First-principles data

Q: What does phonons alone in PBEsol, at 300 K give for antiperovskite Sc3InN?
A: The electron MFP at 300 K is 10.8 nm.

Task: estimate the derived from AMSET without the carriers' screening of phonons (r2SCAN's bands fitted to HSE06's, with spin-orbit coupling), and from the phonons' Boltzmann equation (r2SCAN) result for hexagonal La2O2S.
Answer: p-type zT_max at 900 K with κ_lat extrapolated from 300 K 0.086

Q: What does phonons at Γ and the response to a field (r2SCAN) give for Ag2 Ga1 In1 O4 (No. 164)?
A: The relative permittivity ε_r (static, AMSET input) is 10.0 and the effective polar phonon energy is 61 meV.

Q: What does Boltzmann equation in r2SCAN give for As4 Sr3 (No. 43)?
A: The proportion of κ_L due to wave-like phonon tunnelling at 300 K (Boltzmann equation, r2SCAN) is 9.11 %, the ratio of maximum to minimum directional lattice thermal conductivity at 300 K from the Boltzmann transport equation with the r2SCAN functional is 1.11, the lattice thermal conductivity along the least conductive direction at 300 K (r2SCAN) is 1.56 W/m-K, the r2SCAN BTE mode-averaged phonon linewidth normalized by frequency at 300 K is 1.78 % and the directionally averaged lattice thermal conductivity κ_L at 300 K from the r2SCAN phonon BTE is 1.63 W/m-K.

Task: estimate the HSE06 hybrid DFT result for Ba3 O9 W2 (No. 167).
Answer: theoretical minimum vertical gap between the valence and conduction bands 5.07 eV

Q: What does Boltzmann equation in r2SCAN, with Zn's mass set to 24.3 give for clinopyroxene ZnSiO3 (C2/c) (temperature: 300, mass of: Zn, mass: 24.3)?
A: The r2SCAN Boltzmann-transport lattice thermal conductivity κ_lat at 300 K, averaged over x, y and z, with the mass of one element artificially changed is 4.34 W/m-K, the maximum directional κ_L at 300 K from the r2SCAN phonon Boltzmann transport equation with one element's mass modified is 7.53 W/m-K, the κ_lat along the lowest-conductivity axis (T = 300 K, BTE, r²SCAN, mass of one atomic species changed) is 2.61 W/m-K, the ratio of maximum to minimum directional lattice thermal conductivity at 300 K from the Boltzmann transport equation with r2SCAN and an altered atomic mass for one element is 2.88, the direction-averaged κ_L at 300 K without isotope scattering (r2SCAN phonon BTE, modified atomic mass for one element) is 4.36 W/m-K and the mean relative phonon linewidth at 300 K (BTE, r2SCAN, one element's mass changed) is 2.83 %.

Q: What does Boltzmann equation in r2SCAN+U give for Ca2Co(SO3)3 (P-1) (remark: without scattering by spins)?
A: The κ_lat anisotropy (most conductive over least conductive direction) at T = 300 K calculated with r2SCAN+U is 1.41, the smallest principal value of the r2SCAN+U lattice thermal conductivity tensor at 300 K is 1.55 W/m-K and the average lattice thermal conductivity at 300 K from the Boltzmann transport equation with r2SCAN+U is 1.94 W/m-K.

Q: What does r2SCAN meta-GGA give for a (10-14)-oriented surface of K1 Sc1 Te2 (No. 166)?
A: The ionization energy is 4.60 eV.

Task: estimate the r2SCAN, for the best-conducting or the mean polarisation result for Co2 Ge1 (No. 62) (remark: above a zero of ε1 at 1.22 eV that is too damped to count).
Answer: lowest plasmon resonance energy (max-conductivity or avg. polarization) 21.42 eV

Q: What does r2SCAN+rVV10 give for a (1 0 3)-oriented surface of As2 Hg1 Sn1 (No. 122)?
A: The surface energy γ is 0.57 J m-2.

Task: estimate the Boltzmann equation in r2SCAN result for Hf1 Mg2 O4 (No. 12).
Answer: proportion of κ_L due to wave-like phonon tunnelling at 300 K (Boltzmann equation, r2SCAN) 2.25 %, ratio of maximum to minimum directional lattice thermal conductivity at 300 K from the Boltzmann transport equation with the r2SCAN functional 1.93, lattice thermal conductivity along the least conductive direction at 300 K (r2SCAN) 9.00 W/m-K, r2SCAN BTE mode-averaged phonon linewidth normalized by frequency at 300 K 1.93 % and directionally averaged lattice thermal conductivity κ_L at 300 K from the r2SCAN phonon BTE 13.44 W/m-K

Experiment gives GaTe (monoclinic, C2/m) a band gap of 1.8 eV (direct).
Task: estimate the G0W0 with spin-orbit coupling result for GaTe (R-3m).
Answer: theoretical bandgap energy 0.69 eV

Q: What does rev-vdW-DF2 give for B2 Ba2 Cd1 O6 (No. 12)?
A: The mean atomic volume is 13.6 A^3/atom.

Task: estimate the r2SCAN meta-GGA result for a (2 1 1)-oriented surface of B6 Li1 (No. 221).
Answer: workfunction 4.95 eV

Q: What does DD-RSH-CAM with spin-orbit coupling give for Mg1 Mo3 S4 (No. 2)?
A: The theoretical bandgap energy is 1.87 eV.

Task: estimate the r2SCAN meta-GGA result for Ga1 Nb3 O9 (No. 51).
Answer: net spin moment 0.00 μ_B/atom

Q: What does r2SCAN with independent particles and G0W0's gap, where absorption reaches 1 per μm give for B1 Ca3 O3 Sb1 (No. 194) (gap: G0W0, wavelength: 589, thickness: 500) (remark: by direct transitions alone, 0.22 eV above the indirect gap)?
A: The photon energy at which the absorption coefficient reaches 1 μm⁻¹ is 3.87 eV.

Q: What does r2SCANh give for brownmillerite-type Sr2In2O5?
A: The theoretical bandgap energy is 2.21 eV.

Task: estimate the r2SCAN meta-GGA result for Ag1 Li8 (No. 139).
Answer: density 1.60 g/cm^3, energy relative to competing phases 4 meV atom⁻¹, cohesive energy (E_coh) 1.77 eV/atom and N(E_F) 0.42 per eV per atom

Q: What does r2SCAN meta-GGA give for a (0 1 0)-oriented surface of Li2 O5 Si2 (No. 37)?
A: The surface energy γ is 0.49 J m-2.

Task: estimate the r2SCAN meta-GGA result for LaPdCd2 (Cmcm).
Answer: line resistivity at 8 nm linewidth and 300 K (square cross-section, r2SCAN with any spin-orbit coupling correction) 32.0 uOhm cm, electron momentum relaxation time at 300 K (Drude model) 13.0 fs, phonon contribution to the resistivity at 77 K from Ziman's formula with the r2SCAN functional and any spin-orbit coupling (SOC) correction 6.59 uOhm cm, plasma energy ħω_p (r2SCAN) 3.47 eV, relative increase in electron-phonon resistivity with temperature at 300 K in r²SCAN (spin-orbit correction included, if any) 0.343 % per K and resistivity along the most resistive direction divided by that along the least resistive (r²SCAN, any spin-orbit correction included) 2.93

Q: What does r2SCAN meta-GGA give for a (1 0 1)-oriented surface of Cu1 In1 S4 Si1 (No. 82) (remark: may be polar)?
A: The surface energy γ is 0.54 J m-2.

Q: What does r2SCAN meta-GGA give for Cd2 Cu1 In1 Se4 (No. 121)?
A: The shear modulus of elasticity is 19 GPa and the E is 50 GPa.

Q: What does r2SCAN meta-GGA give for a (0001)-oriented surface of Lu1 O2 Rb1 (No. 166)?
A: The surface energy γ is 0.63 J m-2.